Computed values

Formula	Method	Remark	Free energy of adsorption with harmonic vibrational contributions at 200 °C and 10 Pa [eV]	Free energy of adsorption with harmonic vibrational contributions at 300 °C and 10 Pa [eV]	Free energy of adsorption with harmonic vibrational contributions at 400 °C and 10 Pa [eV]
AlH3 adsorbed on Al-terminated Ni2Al3(10-11)	r2SCAN+rVV10//rev-vdW-DF2	the same calculation in rev-vdW-DF2 missed its lab check on binding energies	-1.39	-1.13	-0.88